DFT results

We ran r2SCAN+SOC on yttrium substituting for zirconium (Y_Zr) (6-fold site) in Zr₃AlC₂ MAX phase [P6₃/mmc, #194] (sublattice concentration 1/18) and found that its density of states within about 0.4 eV of the Fermi energy is 0.285 states/eV per atom.

When the (110) surface of AuInSn [F4̄3m, #216] (7.0 Å thick film) is calculated with r2SCAN+SOC, the work function Φ is 4.4 eV.

We ran DFT-r2SCAN on the (11-20) surface of Sc2BiS [R-3m] (7.6 Å film) and found that its mean nearest-neighbour (NN) spacing is 2.642 Å, its film thickness measured between the outermost atomic centers is 6.658 Å and its smallest interatomic separation is 2.544 Å.

When the (110) surface of Nb₂MoNi [P4/mmm, #123] (6.8 Å thick film) is calculated with r2SCAN+rVV10, the density of states within about 0.2 eV of the Fermi energy is 0.947 states/eV per atom.

When In4AlAs3Sb2 [R3m] is calculated with DFT-r2SCAN, the cell volume per atom is 30 Å^3/atom.

When a neutral rhodium-on-palladium antisite defect (Rh_Pd) in RuRh₅Pd₂ [I4/mmm, #139] (calculated in a cell of 32 atoms) is calculated with DFT-HSE06, the density of states within about 0.4 eV of the Fermi energy is 0.944 states/eV per atom.

When a neutral iridium-on-scandium antisite defect (Ir_Sc) in ScFeIrRh [F4̄3m, #216] (32 atoms per supercell, pure elements as reference) is calculated with DFT-PBEsol, the energy of formation is 2.7 eV.

We ran DFT-PBEsol on delta′-dititanium nitride [I4₁/amd, #141] and found that its density of states within about 0.4 eV of the Fermi energy is 0.465 states/eV per atom.